DFT results

Calculations on the reaction Al(en)* + 3 F* → AlF3(en)(g) (en = ethylenediamine) at the added Al atom (originally bonded to 5 F) on defective α-AlF3(01-12) surface with one AlF3 added as an ad-unit (1.92 nm² surface cell) with HSE06-D3(BJ)//r2SCAN+rVV10 (remark: not checked against measurements) yield a desorption energy of the volatile etch product of 4.05 eV.

Calculations on the reaction SnBr4* → Sn vacancy + SnBr4(g) at a top Sn atom (originally bonded to 6 F) on SnF4(001) (1.65 nm² cell) with HSE06-D3(BJ)//r2SCAN+rVV10 (remark: not checked against measurements; a state may be metastable) yield a desorption energy of the volatile etch product of 1.72 eV.

With RPBE//r2SCAN+rVV10, we obtain for the reaction Hf(hfac)2* + 2 F* → Hf vacancy + HfF2(hfac)2(g) at a top Hf atom (originally bonded to 6 F) on HfF4(-111) (1.78 nm² surface cell) (remark: not checked against measurements) a desorption energy of the volatile etch product of 0.17 eV.

With RPBE//r2SCAN+rVV10, we obtain for the reaction Ni(C2H5)* + Cl* → NiCl(C2H5)(g) at the added Ni atom (originally bonded to 4 Cl) on NiCl2(10-14) with one added NiCl2 unit (1.44 nm² cell) (remark: not checked against measurements; another spin state is close in energy) a desorption energy of the volatile etch product of 0.75 eV.

With RPBE//r2SCAN+rVV10, we obtain for the reaction Zr(NMe2)4* → Zr vacancy + Zr(NMe2)4(g) at a top Zr atom (originally bonded to 6 F) on amorphous ZrF4 (1.39 nm² cell) (remark: not checked against measurements; a state may be metastable; one site of one small amorphous model) a desorption energy of the volatile etch product of 0.44 eV.

With HSE06-D3(BJ)//r2SCAN+rVV10, we obtain for the reaction Sr(NH2)* + F* → Sr vacancy + SrF(NH2)(g) at a top Sr atom (originally bonded to 7 F) on SrF2(111) (1.29 nm² surface cell) (remark: not checked against measurements) a desorption energy of the volatile etch product of 6.34 eV.

Calculations on the reaction Pd(CH3CN)2* + 2 Cl* → Pd vacancy + PdCl2(CH3CN)2(g) at a top Pd atom (originally bonded to 4 Cl) on α-PdCl2(110) surface (1.55 nm² surface cell) with RPBE//r2SCAN+rVV10 (remark: not checked against measurements; a state may be metastable) yield a desorption energy of the volatile etch product of 0.11 eV.

Calculations on the reaction Ga(acac)3* → Ga vacancy + Ga(acac)3(g) at a top Ga atom (originally bonded to 6 F) on GaF3(01-12) at its sixfold site (2.01 nm² cell) with RPBE//r2SCAN+rVV10 (remark: not checked against measurements; a state may be metastable) yield a desorption energy of the volatile etch product of -0.90 eV.